| Crystal | System | Functional | Remark | Sn 3d5/2 BE (vs. E_vac of the adsorbate-free surface, one-point calibration to experiment) [eV] |
|---|---|---|---|---|
| hydroxylated SnO2(110) surface of rutile carrying 4.7 terminal plus 4.7 bridging OH per nm² | Sn atom (in C4H12N2Sn; bonded to 2 N, and to 2 O of the surface) of the adsorbed product of the step O-H* + O-Sn(NMe2)3* → (O)2Sn(NMe2)2* + HNMe2 (earlier: Sn(NMe2)4 binds at O-H and loses NMe2 as HNMe2), coverage 0.78 per nm² | HSE06 ΔSCF on r2SCAN+rVV10 geometries | its lab check passed, but had no case like this; its calibration, in a metal, may not carry over; the product may have lower forms | 492.43 |